Computed values

WC run on WPt8 [I4/mmm] finished: density of electronic states g(E) within roughly 0.4 eV on either side of the Fermi level = 0.838 states/eV per atom